DFT results

rhombohedral bismuth(01-12) on top of tetragonal praseodymium oxybromide (001) by r2SCAN+rVV10 → shortest nearest-neighbour distance across the interface 3.67 Å, dipole potential step across the interface 0.0432 eV
P63/mmc CuS(0001) on Fm-3m Cu(100), fit 4 by r2SCAN+rVV10 → shortest nearest-neighbour distance across the interface 2.36 Å
Pa-3 PdAs2(100) on I41/amd HfSiO4(110) by r2SCAN+rVV10 → shortest nearest-neighbour distance across the interface 1.97 Å, dipole potential step across the interface -0.144 eV
cubic cobalt(111) on top of hexagonal titanium(0001) by r2SCAN+rVV10 → shortest nearest-neighbour distance across the interface 2.36 Å
rhombohedral PtCoO2(0001) on top of trigonal silica(10-11), coincidence cell 2 by r2SCAN+rVV10 → shortest nearest-neighbour distance across the interface 1.98 Å
Fm-3m Pd(100) on I41/amd HfSiO4(110) by r2SCAN+rVV10 → shortest nearest-neighbour distance across the interface 2.16 Å, dipole potential step across the interface -0.0108 eV
hexagonal tantalum disilicide (10-11) on top of cubic gallium nitride (110) by r2SCAN+rVV10 → shortest nearest-neighbour distance across the interface 1.74 Å, dipole potential step across the interface -0.0710 eV
cubic tantalum nitride (100) on top of tetragonal neodymium oxybromide (001) by r2SCAN+rVV10 → shortest nearest-neighbour distance across the interface 3.00 Å, dipole potential step across the interface 0.00619 eV